DFT results

When the gas-phase reaction BCl3(py) → BCl3 + pyridine (py: pyridine) is calculated with a collision-limit estimate on ωB97M-V//PBE0-D3(BJ) (remark: not checked against measurements), the maximum possible log10 k∞ at 200 °C, k∞ in s⁻¹ is 6.2, the maximum possible log10 k∞ at 300 °C, k∞ in s⁻¹ is 8.3 and the maximum possible log10 k∞ at 400 °C, k∞ in s⁻¹ is 9.8.
We ran a collision-limit estimate on r2SCAN-D4//PBE0-D3(BJ) on the gas-phase reaction Al(iPr)Cl2 → AlCl2 + iPr (remark: not checked against measurements) and found that its maximum possible log10 k∞ at 200 °C, k∞ in s⁻¹ is -10.8, its maximum possible log10 k∞ at 300 °C, k∞ in s⁻¹ is -5.6 and its maximum possible log10 k∞ at 400 °C, k∞ in s⁻¹ is -1.9.
When the gas-phase reaction VO(OtBu)3 → VO(OtBu)2 + OtBu is calculated with a collision-limit estimate on PBE0-D3(BJ) (remark: not checked against measurements), the maximum possible log10 k∞ at 200 °C, k∞ in s⁻¹ is -16.4, the maximum possible log10 k∞ at 300 °C, k∞ in s⁻¹ is -9.6 and the maximum possible log10 k∞ at 400 °C, k∞ in s⁻¹ is -4.9.
When the gas-phase reaction MnCl2 → MnCl + Cl is calculated with a collision-limit estimate on CCSD(T)//PBE0-D3(BJ) (remark: not checked against measurements), the maximum possible log10 k∞ at 200 °C, k∞ in s⁻¹ is -31.1, the maximum possible log10 k∞ at 300 °C, k∞ in s⁻¹ is -22.8 and the maximum possible log10 k∞ at 400 °C, k∞ in s⁻¹ is -16.9.
We ran a collision-limit estimate on r2SCAN-D4//PBE0-D3(BJ) on the gas-phase reaction SiH2Et2 → SiHEt2 + H (remark: not checked against measurements) and found that its maximum possible log10 k∞ at 200 °C, k∞ in s⁻¹ is -23.9, its maximum possible log10 k∞ at 300 °C, k∞ in s⁻¹ is -16.7 and its maximum possible log10 k∞ at 400 °C, k∞ in s⁻¹ is -11.7.
We ran a collision-limit estimate on CCSD(T)//PBE0-D3(BJ) on the gas-phase reaction TiF4(NH2Me) → TiF4 + MeNH2 (remark: not checked against measurements) and found that its maximum possible log10 k∞ at 200 °C, k∞ in s⁻¹ is 7.2, its maximum possible log10 k∞ at 300 °C, k∞ in s⁻¹ is 9.0 and its maximum possible log10 k∞ at 400 °C, k∞ in s⁻¹ is 10.3.
We ran a collision-limit estimate on ωB97M(2)//PBE0-D3(BJ) on the gas-phase reaction Ir(CO)3 → Ir(CO)2 + CO (remark: not checked against measurements; spin-orbit coupling is treated only roughly) and found that its maximum possible log10 k∞ at 200 °C, k∞ in s⁻¹ is 1.3, its maximum possible log10 k∞ at 300 °C, k∞ in s⁻¹ is 4.0 and its maximum possible log10 k∞ at 400 °C, k∞ in s⁻¹ is 5.8.
When the gas-phase reaction In(NiPr2)3 → In(NiPr2)2 + NiPr2 is calculated with a collision-limit estimate on ωB97M(2)//PBE0-D3(BJ) (remark: not checked against measurements), the maximum possible log10 k∞ at 200 °C, k∞ in s⁻¹ is -4.2, the maximum possible log10 k∞ at 300 °C, k∞ in s⁻¹ is 0.2 and the maximum possible log10 k∞ at 400 °C, k∞ in s⁻¹ is 3.3.
We ran a collision-limit estimate on r2SCAN-D4//PBE0-D3(BJ) on the gas-phase reaction Cu(nacnac)(PH3) → Cu(nacnac) + PH3 (nacnac: N,N'-dimethyl-2,4-pentanediiminato) (remark: not checked against measurements) and found that its maximum possible log10 k∞ at 200 °C, k∞ in s⁻¹ is 2.5, its maximum possible log10 k∞ at 300 °C, k∞ in s⁻¹ is 5.0 and its maximum possible log10 k∞ at 400 °C, k∞ in s⁻¹ is 6.8.
When the gas-phase reaction [InH2(OMe)]2 → 2 InH2(OMe) is calculated with a collision-limit estimate on PBE0-D3(BJ) (remark: not checked against measurements), the maximum possible log10 k∞ at 200 °C, k∞ in s⁻¹ is -2.6, the maximum possible log10 k∞ at 300 °C, k∞ in s⁻¹ is 1.2 and the maximum possible log10 k∞ at 400 °C, k∞ in s⁻¹ is 3.8.
We ran a collision-limit estimate on CCSD(T)//PBE0-D3(BJ) on the gas-phase reaction GeI → Ge + I (remark: not checked against measurements; spin-orbit coupling is treated only roughly) and found that its maximum possible log10 k∞ at 200 °C, k∞ in s⁻¹ is -15.1, its maximum possible log10 k∞ at 300 °C, k∞ in s⁻¹ is -10.0 and its maximum possible log10 k∞ at 400 °C, k∞ in s⁻¹ is -6.4.
When the gas-phase reaction Mo(C6H6)(CO)3 → Mo(C6H6)(CO)2 + CO is calculated with a collision-limit estimate on PBE0-D3(BJ) (remark: not checked against measurements), the maximum possible log10 k∞ at 200 °C, k∞ in s⁻¹ is -7.2, the maximum possible log10 k∞ at 300 °C, k∞ in s⁻¹ is -2.8 and the maximum possible log10 k∞ at 400 °C, k∞ in s⁻¹ is 0.4.
We ran a collision-limit estimate on PBE0-D3(BJ) on the gas-phase reaction GaMe3(NMe3) → GaMe3 + NMe3 (remark: not checked against measurements) and found that its maximum possible log10 k∞ at 200 °C, k∞ in s⁻¹ is 9.9, its maximum possible log10 k∞ at 300 °C, k∞ in s⁻¹ is 11.3 and its maximum possible log10 k∞ at 400 °C, k∞ in s⁻¹ is 12.3.
We ran a collision-limit estimate on ωB97M(2)//PBE0-D3(BJ) on the gas-phase reaction Ir(C5Me5)(chd) → Ir(chd) + C5Me5 (chd: 1,3-cyclohexadiene) (remark: not checked against measurements) and found that its maximum possible log10 k∞ at 200 °C, k∞ in s⁻¹ is -40.1, its maximum possible log10 k∞ at 300 °C, k∞ in s⁻¹ is -29.3 and its maximum possible log10 k∞ at 400 °C, k∞ in s⁻¹ is -21.7.
When the gas-phase reaction SbBr → Sb + Br is calculated with a collision-limit estimate on ωB97M-V//PBE0-D3(BJ) (remark: not checked against measurements), the maximum possible log10 k∞ at 200 °C, k∞ in s⁻¹ is -12.9, the maximum possible log10 k∞ at 300 °C, k∞ in s⁻¹ is -8.1 and the maximum possible log10 k∞ at 400 °C, k∞ in s⁻¹ is -4.8.
We ran a collision-limit estimate on ωB97M-V//PBE0-D3(BJ) on the gas-phase reaction Mg(NCO)2 → Mg(NCO) + NCO (remark: not checked against measurements) and found that its maximum possible log10 k∞ at 200 °C, k∞ in s⁻¹ is -32.6, its maximum possible log10 k∞ at 300 °C, k∞ in s⁻¹ is -23.6 and its maximum possible log10 k∞ at 400 °C, k∞ in s⁻¹ is -17.3.
We ran a collision-limit estimate on ωB97M-V//PBE0-D3(BJ) on the gas-phase reaction Bi(SiMe3)3 → Bi(SiMe3)2 + SiMe3 (remark: not checked against measurements) and found that its maximum possible log10 k∞ at 200 °C, k∞ in s⁻¹ is -6.2, its maximum possible log10 k∞ at 300 °C, k∞ in s⁻¹ is -1.5 and its maximum possible log10 k∞ at 400 °C, k∞ in s⁻¹ is 1.7.
When the gas-phase reaction [CuH]2 → 2 CuH is calculated with a collision-limit estimate on ωB97M(2)//PBE0-D3(BJ) (remark: not checked against measurements), the maximum possible log10 k∞ at 200 °C, k∞ in s⁻¹ is -0.6, the maximum possible log10 k∞ at 300 °C, k∞ in s⁻¹ is 2.1 and the maximum possible log10 k∞ at 400 °C, k∞ in s⁻¹ is 4.1.
When the gas-phase reaction BF3(py) → BF3 + pyridine (py: pyridine) is calculated with a collision-limit estimate on ωB97M-V//PBE0-D3(BJ) (remark: not checked against measurements), the maximum possible log10 k∞ at 200 °C, k∞ in s⁻¹ is 6.6, the maximum possible log10 k∞ at 300 °C, k∞ in s⁻¹ is 8.5 and the maximum possible log10 k∞ at 400 °C, k∞ in s⁻¹ is 9.8.
When the gas-phase reaction MoH6 → MoH5 + H is calculated with a collision-limit estimate on PBE0-D3(BJ) (remark: not checked against measurements), the maximum possible log10 k∞ at 200 °C, k∞ in s⁻¹ is -10.0, the maximum possible log10 k∞ at 300 °C, k∞ in s⁻¹ is -5.2 and the maximum possible log10 k∞ at 400 °C, k∞ in s⁻¹ is -1.8.
When the gas-phase reaction PH2(NEt2) → PH2 + NEt2 is calculated with a collision-limit estimate on ωB97M-V//PBE0-D3(BJ) (remark: not checked against measurements), the maximum possible log10 k∞ at 200 °C, k∞ in s⁻¹ is -11.3, the maximum possible log10 k∞ at 300 °C, k∞ in s⁻¹ is -6.1 and the maximum possible log10 k∞ at 400 °C, k∞ in s⁻¹ is -2.4.
We ran a collision-limit estimate on PBE0-D3(BJ) on the gas-phase reaction Zn(SiH3)2 → Zn(SiH3) + SiH3 (remark: not checked against measurements) and found that its maximum possible log10 k∞ at 200 °C, k∞ in s⁻¹ is -11.0, its maximum possible log10 k∞ at 300 °C, k∞ in s⁻¹ is -5.8 and its maximum possible log10 k∞ at 400 °C, k∞ in s⁻¹ is -2.2.
When the gas-phase reaction AlMe2Cl → AlMeCl + Me is calculated with a collision-limit estimate on ωB97M(2)//PBE0-D3(BJ) (remark: not checked against measurements), the maximum possible log10 k∞ at 200 °C, k∞ in s⁻¹ is -20.8, the maximum possible log10 k∞ at 300 °C, k∞ in s⁻¹ is -14.0 and the maximum possible log10 k∞ at 400 °C, k∞ in s⁻¹ is -9.3.
We ran a collision-limit estimate on r2SCAN-D4//PBE0-D3(BJ) on the gas-phase reaction SiH2(NHtBu)2 → SiH(NHtBu)2 + H (remark: not checked against measurements) and found that its maximum possible log10 k∞ at 200 °C, k∞ in s⁻¹ is -23.9, its maximum possible log10 k∞ at 300 °C, k∞ in s⁻¹ is -16.7 and its maximum possible log10 k∞ at 400 °C, k∞ in s⁻¹ is -11.7.
When the gas-phase reaction SnMe3(SiMe3) → SnMe3 + SiMe3 is calculated with a collision-limit estimate on ωB97M(2)//PBE0-D3(BJ) (remark: not checked against measurements), the maximum possible log10 k∞ at 200 °C, k∞ in s⁻¹ is -13.1, the maximum possible log10 k∞ at 300 °C, k∞ in s⁻¹ is -7.5 and the maximum possible log10 k∞ at 400 °C, k∞ in s⁻¹ is -3.6.
We ran a collision-limit estimate on CCSD(T)//PBE0-D3(BJ) on the gas-phase reaction AsHCl2 → AsCl2 + H (remark: not checked against measurements) and found that its maximum possible log10 k∞ at 200 °C, k∞ in s⁻¹ is -13.9, its maximum possible log10 k∞ at 300 °C, k∞ in s⁻¹ is -8.6 and its maximum possible log10 k∞ at 400 °C, k∞ in s⁻¹ is -4.9.
When the gas-phase reaction HfCp2(OEt)2 → HfCp2(OEt) + OEt is calculated with a collision-limit estimate on CCSD(T)//PBE0-D3(BJ) (remark: not checked against measurements), the maximum possible log10 k∞ at 200 °C, k∞ in s⁻¹ is -26.8, the maximum possible log10 k∞ at 300 °C, k∞ in s⁻¹ is -18.4 and the maximum possible log10 k∞ at 400 °C, k∞ in s⁻¹ is -12.6.
When the gas-phase reaction CrO2(NEt2)2 → CrO2(NEt2) + NEt2 is calculated with a collision-limit estimate on CCSD(T)//PBE0-D3(BJ) (remark: not checked against measurements), the maximum possible log10 k∞ at 200 °C, k∞ in s⁻¹ is -7.1, the maximum possible log10 k∞ at 300 °C, k∞ in s⁻¹ is -2.2 and the maximum possible log10 k∞ at 400 °C, k∞ in s⁻¹ is 1.2.
When the gas-phase reaction GaCl → Ga + Cl is calculated with a collision-limit estimate on r2SCAN-D4//PBE0-D3(BJ) (remark: not checked against measurements), the maximum possible log10 k∞ at 200 °C, k∞ in s⁻¹ is -36.6, the maximum possible log10 k∞ at 300 °C, k∞ in s⁻¹ is -27.6 and the maximum possible log10 k∞ at 400 °C, k∞ in s⁻¹ is -21.3.
When the gas-phase reaction ZnHCl → ZnH + Cl is calculated with a collision-limit estimate on PBE0-D3(BJ) (remark: not checked against measurements), the maximum possible log10 k∞ at 200 °C, k∞ in s⁻¹ is -32.9, the maximum possible log10 k∞ at 300 °C, k∞ in s⁻¹ is -24.3 and the maximum possible log10 k∞ at 400 °C, k∞ in s⁻¹ is -18.3.
We ran a collision-limit estimate on PBE0-D3(BJ) on the gas-phase reaction Ir(C5Me5)(cod) → Ir(C5Me5) + cod (cod: 1,5-cyclooctadiene) (remark: not checked against measurements) and found that its maximum possible log10 k∞ at 200 °C, k∞ in s⁻¹ is -32.8, its maximum possible log10 k∞ at 300 °C, k∞ in s⁻¹ is -23.2 and its maximum possible log10 k∞ at 400 °C, k∞ in s⁻¹ is -16.5.
We ran a collision-limit estimate on r2SCAN-D4//PBE0-D3(BJ) on the gas-phase reaction Ti(NEtMe)(OMe)3 → Ti(NEtMe)(OMe)2 + OMe (remark: not checked against measurements) and found that its maximum possible log10 k∞ at 200 °C, k∞ in s⁻¹ is -25.2, its maximum possible log10 k∞ at 300 °C, k∞ in s⁻¹ is -17.5 and its maximum possible log10 k∞ at 400 °C, k∞ in s⁻¹ is -12.1.